Computed values

At the r²SCAN+rVV10 level, the band of the bend of OH bonded to Si (mixed with the Si-O stretch of OH bonded to Si; motion of the slab's own bonds; one mode per cell) at the reacting site before the step O-H* + Ru(EtCp)(dmpd) → O-Ru(dmpd)* + EtCpH (dmpd = 2,4-dimethylpentadienyl) on α-cristobalite SiO2(101) slab bearing 4.9 single silanols (≡Si-OH) per square nanometer of surface (1.6 nm² surface cell) (remark: such values missed their lab check in r2SCAN+rVV10) shows a harmonic wavenumber of 983 cm-1. At the rev-vdW-DF2 level, the band of the scissor of SiH2 bonded to two O (one mode per cell) at the reacting site after the step O-SiH2(NHtBu)* + H2O → O-SiH2(OH)* + tBuNH2 (earlier: SiH2(NHtBu)2 binds at O-H and loses NHtBu as tBuNH2) on amorphous InGaZnO4 with 6.9 OH per nm² (1.2 nm² cell) (remark: such values missed their lab check in r2SCAN+rVV10; one small patch, and a learned potential made the glass; the product may have lower forms) shows a harmonic wavenumber of 935 cm-1. According to r²SCAN+rVV10, a loss peak (mostly the Si-H stretch of SiH bonded to three Si) in the infrared difference spectrum (after less before, reacting groups only, field normal to the surface, 20 cm-1 line width) of the step O-H* + O-MoO2Cl* → (O)2MoO2* + HCl (earlier: MoO2Cl2 binds at O-H and loses Cl as HCl) on fully passivated Si(100)-2×1 with one OH on each dimer atom along one side of the row and one H on each along the other (1.2 nm² surface cell) (remark: the product may have lower forms) has a harmonic wavenumber of 2158 cm-1. At the r²SCAN+rVV10 level, the band of the bend of OH bonded to Hf (one mode per cell) at the reacting site before the step O-H* + MoF6 → O-MoF5* + HF on hydroxylated monoclinic HfO2(-111) with terminal and bridging OH densities of 2.3 and 2.3 nm⁻² respectively (1.3 nm² surface cell) (remark: such values missed their lab check in r2SCAN+rVV10; other bonds also changed, which the equation doesn't show) shows a harmonic wavenumber of 692 cm-1. According to PBEsol, the band of the in-plane vibration of H bonded to three Mo (mixed with the up-and-down vibration of H bonded to three Mo; the 3rd highest in wavenumber of 3 such; one mode per cell) at the reacting site after the step SiH2* → SiH* + H* (earlier: SiH4 dissociates at its bond to H, then the fragment gives H to the face) on bare molybdenum (110) substrate (1.1 nm² surface cell) (remark: such values missed their lab check in r2SCAN+rVV10; the product may have lower forms) has a harmonic wavenumber of 806 cm-1. According to PBEsol, the band of the rock of CH3 bonded to Si (mixed with the antisymmetric Si-N stretch of N bonded to three Si; skeletal bend at Si bonded to three C and N; the 2nd highest in wavenumber of 4 such; one mode per cell) at the reacting site after the step N-H* + SiMe3(NMe2) → N-SiMe3* + HNMe2 on amorphous Si3N4 at surface coverages of 4.3 nm⁻² for NH2 and 4.3 nm⁻² for NH (1.2 nm² surface cell) (remark: such values missed their lab check in r2SCAN+rVV10; one small patch, and a learned potential made the glass; the product may have lower forms) has a harmonic wavenumber of 768 cm-1.